Task: estimate the TASK on r2SCAN geometries result for R3m InGaZnO4 with Sb substituted for 4% of the Ga atoms (4.9×10²⁰ cm⁻³) (crystalline, Ga and Zn in distinct layers, ordered neutral dopants, lattice constants fixed at pristine r2SCAN values, SOC neglected) (remark: not checked against measurements; one dopant per cell can't show mixed charge states).
Answer: host-band free-carrier density normalised to the dopant density 0.00

Task: estimate the LAK on r2SCAN geometries result for the P-4m2 phase of Si3Ge in which carbon substitutes for 12.5% of the germanium atoms (1.5×10²¹ dopants per cm³) (ordered alloy phase, periodic dopants in the neutral charge state, undoped r2SCAN lattice vectors, spin-orbit effects omitted) (remark: not checked against measurements).
Answer: host-band free-carrier density normalised to the dopant density 0.00